MnIn₂SnO₆ in R-3 by r2SCAN+U -> sizes of spin moments (with spin-orbit coupling, Mn) 4.29 μB
NaPaPuS4 in Imma by r2SCAN+rVV10 -> sizes of spin moments (with spin-orbit coupling, Pa) 0.83 μB, sizes of spin moments (with spin-orbit coupling, Pu) 4.55 μB, net spin moment (with spin-orbit coupling) 5.78 μB per formula unit
Ni₃Pt₃Al₂ in Pmmm by r²SCAN -> sizes of spin moments (with spin-orbit coupling, Ni) 0.55 μB, net spin moment (with spin-orbit coupling) 1.71 μB per formula unit
Ba₂EuNpO₆ in P2₁/c by r²SCAN -> sizes of spin moments (with spin-orbit coupling, Eu) 6.24 μB, sizes of spin moments (with spin-orbit coupling, Np) 1.27 μB, net spin moment (with spin-orbit coupling) 5.05 μB per formula unit
Eu2GaI in P21/m by r2SCAN+rVV10 -> sizes of spin moments (with spin-orbit coupling, Eu) 6.93 μB
Rb2PuBr4Cl2 in C2/m by r2SCAN+rVV10 -> sizes of spin moments (with spin-orbit coupling, Pu) 3.69 μB
BaNiPuO6 in C2/c by r2SCAN+U -> sizes of spin moments (with spin-orbit coupling, Ni) 0.98 μB, sizes of spin moments (with spin-orbit coupling, Pu) 1.14 μB, sizes of spin moments (with spin-orbit coupling, O) 0.10 μB
CdFeSn(PO4)3 in R3c by r2SCAN+U -> sizes of spin moments (with spin-orbit coupling, Fe) 4.04 μB
Ba₂Co₂PaO₆ in R-3m by r2SCAN+U -> sizes of spin moments (with spin-orbit coupling, Co) 2.15 μB
La2NpPuN6 in P21/c by r²SCAN -> sizes of spin moments (with spin-orbit coupling, Np) 1.00 μB, sizes of spin moments (with spin-orbit coupling, Pu) 1.74 μB
TlCaPuBr₆ in P-31c by r2SCAN+U -> sizes of spin moments (with spin-orbit coupling, Pu) 4.65 μB, net spin moment (with spin-orbit coupling) 4.86 μB per formula unit
Hf3Zr3CrBi2 in P-62m by r²SCAN -> sizes of spin moments (with spin-orbit coupling, Cr) 2.50 μB, net spin moment (with spin-orbit coupling) 2.62 μB per formula unit